At the PBEsol level, MnMoIr₆ in P3̄m1 (superlattice with 2/2 periodicity) shows a density of states within about 0.4 eV of the Fermi energy of 0.811 states/eV per atom, a spin polarisation of the electronic states near the Fermi level of 38.03 % and a maximum atom-resolved spin moment of 2.516 Bohr magnetons.
At the r2SCAN level, Ca₂MgBeSb₂H₂ in P3m1 (superlattice with 3/3 periodicity) shows a formation energy per atom of -0.63 eV/atom.